DFT results

Formula  Symmetry  System  Theory  Remark  Result  lab value
tantalum titanium carbide (Ta4Ti2C3)  No. 157  -  LDA  -  D(E) averaged from about 0.2 eV below to about 0.2 eV above E_F 0.824 states/eV per atom  -
HfZrSi2As2  No. 99  -  LAK  doubtful  D(E) averaged from about 0.2 eV below to about 0.2 eV above E_F 0.300 states/eV per atom  -
yttrium tantalum boride (YTaB4)  No. 191  -  HSE06  -  D(E) averaged from about 0.2 eV below to about 0.2 eV above E_F 0.125 states/eV per atom  -
intermetallic Ti3TaNi2  No. 42  in the Zr3TaNi2 lattice  r²SCAN+rVV10  -  D(E) averaged from about 0.2 eV below to about 0.2 eV above E_F 1.345 states/eV per atom  -
gamma-CuTi-type TiAg  -  +0.8% [110] uniaxial strain  SCAN  -  D(E) averaged from about 0.2 eV below to about 0.2 eV above E_F 0.383 states/eV per atom; average v_F 4.624 10⁵ m/s; E_strained − E_unstrained 0.317 meV per atom; axial stress under uniaxial loading (tensile positive) 0.711 GPa  -
MoTaSe4  P-6m2  -  PBEsol+SOC  -  D(E) averaged from about 0.2 eV below to about 0.2 eV above E_F 0.395 states/eV per atom  -
TiAl2Si2  P-3m1  -  vdW-DF-cx  -  D(E) averaged from about 0.2 eV below to about 0.2 eV above E_F 0.326 states/eV per atom  -
intermetallic Ti3Cu  No. 223  in the Ti3Pd lattice  r²SCAN  doubtful: the average over energy may be far from the value at the Fermi level itself, and can even change the other way  D(E) averaged from about 0.2 eV below to about 0.2 eV above E_F 1.172 states/eV per atom  -
aluminum telluride (AlTe)  No. 225  -  HSE06  -  D(E) averaged from about 0.2 eV below to about 0.2 eV above E_F 0.436 states/eV per atom; average v_F 9.839 10⁵ m/s  -
Cu3Au-type VIr3  -  +1.5% [001] uniaxial strain  PBEsol  -  D(E) averaged from about 0.2 eV below to about 0.2 eV above E_F 0.565 states/eV per atom; average v_F 4.687 10⁵ m/s; E_strained − E_unstrained 4.023 meV per atom; axial stress under uniaxial loading (tensile positive) 6.346 GPa  -
intermetallic Ti5Au  No. 65  -  PBEsol  -  D(E) averaged from about 0.2 eV below to about 0.2 eV above E_F 1.496 states/eV per atom; G_VRH 29.84 GPa; isotropic Young's modulus in the Voigt–Reuss–Hill (VRH) scheme 83.34 GPa; ν (Hill average) 0.397; longitudinal sound velocity v_l (polycrystalline) 4.874 km/s; isotropic aggregate V_S 2.016 km/s  -
B2 RhMn  -  -  HSE12s  -  D(E) averaged from about 0.2 eV below to about 0.2 eV above E_F 0.310 states/eV per atom; electron spin polarization in an energy window around E_F -45.68 %; maximum spin magnetic moment on a single atom 4.439 Bohr magnetons  RhMn (tetragonal CuAu (L1_0) type, P4/mmm): ordered moment = 2.3 μB (for Mn, 77 K, neutron diffraction)
zirconium titanium nickel silicide (Zr2TiNiSi4)  No. 6  -  r²SCAN  -  D(E) averaged from about 0.2 eV below to about 0.2 eV above E_F 0.424 states/eV per atom  -
Sr2Ni2Ru2Si3Ge  No. 5  -  r²SCAN  -  D(E) averaged from about 0.2 eV below to about 0.2 eV above E_F 0.347 states/eV per atom  -
thallium indium sulfide (TlInS)  No. 63  biaxially strained by -2.4% in the (001) plane  HSE06  -  D(E) averaged from about 0.2 eV below to about 0.2 eV above E_F 0.144 states/eV per atom; E_strained − E_unstrained 7.749 meV per atom; average in-plane stress (σ_xx + σ_yy)/2 (tensile > 0) -1.876 GPa  -
Hf3WN4  Cmmm  -  LDA  -  D(E) averaged from about 0.2 eV below to about 0.2 eV above E_F 0.298 states/eV per atom  -